Computed values

At the r2SCAN+rVV10 level, the reaction TaCl5 → TaCl4* + Cl* at a full inhibitor layer of butanethiol (bound by BuSH → C4H9S* + ½ H2; 6.1 per nm²), less one molecule per cell, on clean W(110) (1.48 nm² of surface per supercell) (remark: not checked against measurements; the inhibitors move aside, over an unknown barrier; the reference layer relaxed to a lower form; the top may be a constrained point on the way into the layer) shows a TS energy relative to separated reactants of 0.71 eV and a ΔE‡ shift of the TS level by the inhibitor (inhibited − uninhibited, best site on each) of 5.21 eV.
At the optB88-vdW//r2SCAN+rVV10 level, the reaction Hf(NMe2)4 → Hf(NMe2)3* + NMe2* (Hf(NMe2)4 = tetrakis(dimethylamido)hafnium) at a full inhibitor layer of aniline (bound by aniline → C6H6N* + ½ H2; 3.7 per nm²), less one molecule per cell, on clean Cu(110) (1.08 nm² of surface per supercell) (remark: not checked against measurements) shows a TS energy relative to separated reactants of -0.67 eV, an E_a from the adsorbed state of 0.91 eV and a reaction energy before product desorption, relative to the separated reactants of -1.13 eV.
At the r2SCAN+rVV10 level, the reaction O-H* + Hf(NMe2)4 → O-Hf(NMe2)3* + HNMe2 (Hf(NMe2)4 = tetrakis(dimethylamido)hafnium) at a full inhibitor layer of phenylphosphonic acid (bound by PhPO3H2 + OH* → PC6H5O3* + H* + H2O; 3.3 per nm²) on amorphous HfO₂ with 6.7×10¹⁴ OH/cm² (1.19 nm² of surface per supercell) (remark: not checked against measurements; a lower path may exist; one patch of a glass that a learned potential made) shows a TS energy relative to separated reactants of 1.61 eV, an E_a from the adsorbed state of 2.63 eV and a ΔE‡ shift of the TS level by the inhibitor (inhibited − uninhibited, best site on each) of 3.67 eV.
According to r2SCAN+rVV10, the reaction [C2H5S2]* + Ru(tmm)(CO)3 → [C2H5S2]Ru(tmm)(CO)2* + CO (Ru(tmm)(CO)3 = tricarbonyl(trimethylenemethane)ruthenium) at a full inhibitor layer of 1,2-ethanedithiol (bound by ethanedithiol → C2H5S2* + ½ H2; 3.4 per nm²), less one molecule per cell, on bare TiN(100) surface (1.78 nm² of surface per supercell) (remark: not checked against measurements; a higher saddle may lie on the way; an unconfirmed saddle; the reference layer relaxed to a lower form) has a TS energy relative to separated reactants of 0.83 eV and an E_a from the adsorbed state of 1.73 eV.
At the optB88-vdW//r2SCAN+rVV10 level, the reaction Ru(tmm)(CO)3 → Ru(tmm)(CO)2* + CO* (Ru(tmm)(CO)3 = tricarbonyl(trimethylenemethane)ruthenium) at a full inhibitor layer of imidazole (bound by imidazole → C3H3N2* + ½ H2; 4.4 per nm²) on clean Ru(0001) (1.57 nm² of surface per supercell) (remark: not checked against measurements; a spectator ligand has slipped on or left its metal; the inhibitors move aside, over an unknown barrier) shows a TS energy relative to separated reactants of 1.61 eV, an E_a from the adsorbed state of 2.39 eV and a ΔE‡ shift of the TS level by the inhibitor (inhibited − uninhibited, best site on each) of 4.76 eV.
At the HSE06-D3(BJ)//r2SCAN+rVV10 level, the reaction O-[C3H9Si]* + Si(OH)(OtBu)3 → O-Si(OtBu)3* + [C3H9Si]OH (Si(OH)(OtBu)3 = tris(tert-butoxy)(hydroxy)silane) at a full inhibitor layer of (dimethylamino)trimethylsilane (bound by SiMe3(NMe2) + H* → SiC3H9* + C2H7N; 2.8 per nm²) on amorphous SiO₂ with 4.1×10¹⁴ OH/cm² (1.45 nm² of surface per supercell) (remark: not checked against measurements; from a constrained structure, not a true saddle; one patch of a glass that a learned potential made; the slab has a lower form) shows a TS energy relative to separated reactants of 3.09 eV and an E_a from the adsorbed state of 3.89 eV.